{"compound": "NbMoGe4", "space_group": "C2/m", "method": "r2SCAN meta-GGA", "density of states within about 0.2 eV of the Fermi level [states/eV per atom]": 0.295, "Drude plasma energy (mean over directions) [eV]": 4.034, "resistivity times mean free path, ρλ (mean over directions) [10⁻¹⁶ Ω m²]": 18.20}
{"compound": "Y2Co2Te", "space_group": "No. 187", "method": "MN15-L", "density of states within about 0.2 eV of the Fermi level [states/eV per atom]": 0.502, "spin polarisation near the Fermi level [%]": 35.95, "largest spin moment on one atom [μB]": 1.786}
{"compound": "Ni3InSn2", "space_group": "P6/mmm", "system": "-1.5% biaxial strain in the (0001) plane", "method": "HSE06 hybrid DFT", "density of states within about 0.2 eV of the Fermi level [states/eV per atom]": 0.218, "energy relative to the unstrained cell [meV/atom]": 6.131, "mean in-plane stress, positive in tension [GPa]": -3.806}
{"compound": "TaAu2Cu", "space_group": "No. 99", "method": "r2SCAN meta-GGA", "density of states within about 0.2 eV of the Fermi level [states/eV per atom]": 0.590, "Drude plasma energy (mean over directions) [eV]": 5.971, "Drude plasma energy (in the basal plane) [eV]": 6.598, "Drude plasma energy (along c) [eV]": 4.457, "resistivity times mean free path, ρλ (mean over directions) [10⁻¹⁶ Ω m²]": 9.115, "resistivity times mean free path, ρλ (in the basal plane) [10⁻¹⁶ Ω m²]": 7.588}